[HSE06 ΔSCF] SiO2-capped Si0.75Ge0.25(001) pseudomorphically strained to silicon, Si atom (bonded to 3 O at 1.63 to 1.65 Å and 1 Si at 2.38 Å; 2.2 Å from the defect's centre; 0.1 Å into the amorphous SiO2 from the interface) at a Si vacancy (charge 0; 2.0 Å into the Si0.75Ge0.25 from the interface) in a stack (remark: atoms' shifts narrowly missed their lab check; one small model of the interface; the alloy is an ordered stand-in; atoms move off their sites; the frozen core made Si's shifts 12% too large in test molecules): ΔEB(Si 2p) relative to the same atom in the defect-free system = 0.88 eV
[PBEsol ΔSCF on HSE06 geometries] HfO2/SiO2/(001) Si heterostructure, Si atom (bonded to 3 O at 1.66 to 1.69 Å and 1 Hf at 2.75 Å; 1.5 Å from the defect's centre; 0.9 Å into the amorphous SiO2 from the SiO2/HfO2 interface nearest the channel's upper face) at an O vacancy (charge 0; 0.5 Å into the amorphous SiO2 from the SiO2/HfO2 interface nearest the channel's upper face) in a stack (remark: atoms' shifts narrowly missed their lab check; one small model of the interface; the frozen core made Si's shifts 12% too large in test molecules; includes this model's interface dipole): BE(Si 2p) − mean BE(Si 2p inside defect-free Si) = 1.49 eV, initial-state contribution to the Si 2p core-level shift relative to the mean line position inside the defect-free Si = 0.06 eV, final-state relaxation part of the Si 2p chemical shift vs. the average line inside defect-free silicon = 1.43 eV